Computed values

r2SCAN predicts that an O atom (bonded to 3 In and 1 Zn; 2.76 Å from the defect) at an O vacancy holding two H (charge 0; as two H on metals; the missing O was bonded to 3 In and 1 Zn; nearest metals In at 2.1 Å, In at 2.3 Å, Zn at 2.3 Å, In at 2.4 Å and Zn at 2.9 Å) in amorphous InGaZnO4 (remark: not checked against measurements; a learned potential made the glass; includes a lasting rearrangement of the glass; with the core hole its sign may differ) has an initial-state contribution to the O 1s binding energy shift from the average over O atoms in the defect-free film of 0.19 eV and an initial-state O 1s core-level binding energy shift relative to the same atom in the defect-free structure of 0.32 eV.